NaAgBaCoV2O8 [P3m1] was studied in revTPSS (remark: doubtful: it includes the strain energy of another functional's geometry), where its formation energy per atom equals -1.94 eV per atom. Na2Zn7Al [P-4m2] was studied in HSE, where its formation energy per atom equals 0.06 eV per atom. Within GGA-PBEsol, Rb2In2PbSn [P4mm] is found to have a formation energy per atom of -0.22 eV per atom. ordered Mg0.25Zn0.75Se0.5Te0.5 [Cmmm] was studied in GGA-PBEsol, where its formation energy per atom equals -0.39 eV per atom. Ba2ZnUO6 [Fm-3m] was studied in HSE, where its formation energy per atom equals -2.89 eV per atom. Within WC, MgLa3Mn [Pm-3m] is found to have a formation energy per atom of 0.13 eV per atom. Within MS0, BaRhBiO6 [P-31c] (remark: doubtful: it includes the strain energy of another functional's geometry) is found to have a formation energy per atom of -1.41 eV per atom. Within TM, La2RhCuB2N2 [P-4m2] is found to have a formation energy per atom of -0.99 eV per atom. Within PET-OMat-S (machine-learned potential), ordered Sn0.1Ge0.1Si0.8 [Imm2] is found to have a formation energy per atom of 0.06 eV per atom. CsAuS [Cmcm] was studied in MACE-MPA-0 (machine-learned potential) (remark: doubtful: it relaxed to a cell whose proportions differ from the given one's by over 8%), where its formation energy per atom equals -0.80 eV per atom. RuF2Br2 [Cmmm] was studied in rVV10 (remark: not the ground state), where its formation energy per atom equals -1.24 eV per atom. MnFeCoNi [R3m] was studied in r²SCAN (remark: doubtful: it includes the strain energy of another functional's geometry), where its formation energy per atom equals 0.17 eV per atom. Within SevenNet-0 (machine-learned potential), OF2 [P42/mnm] (remark: doubtful: it includes the strain energy of another functional's geometry) is found to have a formation energy per atom of 0.65 eV per atom. Within OFR2, NiRhF6 [P-3] (remark: doubtful: it includes the strain energy of another functional's geometry) is found to have a formation energy per atom of -1.65 eV per atom. UPt5Al2 [I4/mmm] was studied in MACE-MPA-0 (machine-learned potential), where its formation energy per atom equals -0.86 eV per atom. CoNiAgAl3 [I4/mmm] was studied in PET-OMat-S (machine-learned potential), where its formation energy per atom equals -0.43 eV per atom.